Computed values

Formula & Case & Theory & Remark & Result \\
\hline
bare Ru(0001) & reaction [C6H17N2Si]* + HfCp(OMe)3 → OMe* + [C6H17N2Si]Hf(C5H5)(OMe)2* (HfCp(OMe)3 = (cyclopentadienyl)trimethoxohafnium) at a full inhibitor layer of bis(dimethylamino)dimethylsilane (bound by SiMe2(NMe2)2 → SiC6H17N2* + ½ H2; 1.9 per nm²), 1.57 nm² cell, gas at 10 Pa & transition-state theory on r2SCAN+rVV10 & not checked against measurements; from a constrained structure, not a true saddle; with estimated vibrations & log10 of the first-order pre-exponential factor for reaction of the adsorbed species in s⁻¹ at 250 °C 8.4; log10 of the rate constant from the adsorbed state in s⁻¹ at 250 °C -15.2 \\
electron-induced heterolytic cleavage of gas-phase Ga(SH) into the Ga cation and the SH anion & - & r2SCAN-D4//ωB97X-D3(BJ) & not checked against measurements & thermodynamic threshold (T = 0 K) 7.51 eV \\
glassy InGaZnO$_4$ & O atom (bonded to 2 Ga and 1 Zn; 2.92 Å from the defect) at an O vacancy holding one H (charge -1; as H on metal; the missing O was bonded to 1 Ga and 3 Zn; nearest metals Zn at 1.8 Å, Zn at 1.9 Å, Zn at 2.0 Å, Ga at 3.0 Å and In at 3.3 Å) & r2SCAN & such values missed their lab check; a learned potential made the glass; it may ionize in a larger cell; metals trap two of the electrons, and in HSE06 such forms are almost never as stable as charge +1; the sign means little, as η is near 1 & ¹⁷O NMR quadrupolar coupling parameter C_Q 4.77 MHz; EFG asymmetry parameter η 0.91 \\
gas-phase reaction AsH2(SiMe3) → AsH2 + SiMe3 & - & a collision-limit estimate on ωB97M(2)//PBE0-D3(BJ) & not checked against measurements & log10 of the upper limit to the high-pressure-limit rate constant (s⁻¹) at 200 °C -14.4; log10 of the upper limit to the high-pressure-limit rate constant (s⁻¹) at 300 °C -8.8; log10 of the upper limit to the high-pressure-limit rate constant (s⁻¹) at 400 °C -4.9 \\
OH/H-terminated Ge(100)-(2×1) (one of each per dimer, all OH on the same side of the dimer row) & band of the O-H stretch of OH bonded to Ge (2 modes per cell) at the reacting site after the step O-H* + MoO2Cl2 → O-MoO2Cl* + HCl, in-plane cell area of 1.3 nm² & PBEsol & the product may have lower forms & intensity-weighted average harmonic wavenumber 3656 1/cm \\
pair of neutral Rh and Ag atoms in vacuum & lowest state found, impact parameter b = 0, vs. E$_{cm}$ & scalar-relativistic CCSD(T) & not checked against measurements & distance of closest approach at 1000 eV 0.699 angstrom; distance of closest approach at 3000 eV 0.502 angstrom \\
AlN & substitutional chlorine on the nitrogen site, q = +2 & HSE06 (partly with r2SCAN force constants) + T-matrix & not checked against measurements; the defect's scattering is probably a little low; a weak resonance can come from the cell's size & frequency of resonant phonon scattering 5.0 THz \\
aqueous cleavage of the In-O bond of In(OH)2(H2O)-OZn(OH)(H2O)2 (a cluster model of an oxide of In, Ga, Zn or Sn, such as IGZO or ITO) by F⁻ & 3 additional explicit H₂O, etchant at 1 mol L⁻¹, path starting with binding of the new group at the metal center & PBE0-D3(BJ)/SMD//B3LYP-D4 & this method missed its lab check; the metal has fewer neighbors than in many solids, so may react far more easily than its film; the metal may hold too few waters; ωB97M-V's barriers on metals are below measured ones; forms with a further bridge, which can be much lower, were left out & Gibbs free energy of activation ΔG‡ at 25 °C for the greatest climb from the reactants or any previously reached minimum 30.3 kJ mol⁻¹; log10 of the Eyring rate constant per bond (s⁻¹) at 25 °C and 1 M etchant 7.5 \\
gaseous TiCpF3 & name: (cyclopentadienyl)trifluorotitanium & r2SCAN-D4//ωB97X-D3(BJ) & not checked against measurements & IE_v 9.74 eV; adiabatic IP 9.21 eV; E(neutral) − E(anion) with both at the neutral equilibrium geometry 0.31 eV; EA (adiabatic) 0.86 eV; VDE of the anion 1.39 eV \\
non-crystalline SiO$_2$ with 4.1 surface OH groups per square nanometer & reaction O-H* + MoCl5 → O-MoCl4* + HCl at a full inhibitor layer of 1,3-dimethylimidazol-2-ylidene (bound by IMe + H* → C5H9N2*; 0.7 per nm²), surface cell area 1.45 nm², p = 10 Pa & transition-state theory on r2SCAN+rVV10 & not checked against measurements; one patch of a glass that a learned potential made; the slab has a lower form; with estimated vibrations & Arrhenius activation energy at 400 °C, relative to the adsorbed state 2.01 eV; log10 of the first-order pre-exponential factor for reaction of the adsorbed species in s⁻¹ at 400 °C 13.2; log10 of the rate constant from the adsorbed state in s⁻¹ at 400 °C -1.8; log10 of the rate constant of the reverse reaction in s⁻¹ at 400 °C 10.1; log10 of the reaction probability at 400 °C -3.1 \\
aqueous ligand substitution [TeOF(OH)$_4$]⁻ + HF → [TeOF$_2$(OH)$_3$]⁻ + H$_2$O & - & LC-ωPBE-D3(BJ)/SMD//B3LYP-D4 with no outer waters & not checked against measurements, and ωB97M-V/SMD's mean absolute error on binding constants is 8.1 log units & logarithmic equilibrium constant log K at 25 °C 5.1 \\
CBr⁺ + H dissociation pathway of isolated CHBr⁺ & - & ωB97M-V//ωB97X-D3(BJ) & not checked against measurements & dissociation energy D_0 3.14 eV \\